DFT results

## FeCo2Al3 [I4/mmm], I4/mmm site ordering, fraction of unlike pairs = 67%
PBEsol results
isotropic aggregate V_P: 7.694 km s⁻¹
transverse sound velocity v_t of the polycrystalline aggregate: 4.583 km s⁻¹
θ_D from the mean sound velocity: 673.3 K

## ordered Sn0.5Ge2.5N4 [F-43m], in the SnSi5N8 lattice
PET-OMAD-S (machine-learned potential) results
isotropic aggregate V_P: 8.994 km s⁻¹
transverse sound velocity v_t of the polycrystalline aggregate: 4.597 km s⁻¹
θ_D from the mean sound velocity: 734.7 K